Calculated properties

At the PW6B95-D3(BJ)//ωB97X-D3(BJ) level, gaseous RuO(chd)(CO)2 (chd: 1,3-cyclohexadiene) (remark: a species has a lower, rearranged form) shows a singlet–triplet energy difference (triplet minus singlet) of 36.1 kJ/mol. According to PW6B95-D3(BJ)//ωB97X-D3(BJ), gaseous MoH2(CH3)Cp has a singlet–triplet energy difference (triplet minus singlet) of 37.0 kJ/mol. At the PBE0-D3(BJ) level, gaseous Ru(nacnac)2 (nacnac: N,N'-dimethyl-2,4-pentanediiminato) (remark: a ground state's spin is unsure) shows an ET − ES of 24.0 kJ/mol. According to ωB97M-V//ωB97X-D3(BJ), gaseous IrH(NH2)Cl3 (remark: a ground state's spin is unsure; strong spin-orbit coupling is left out) has a singlet–triplet energy difference (triplet minus singlet) of 2.9 kJ/mol.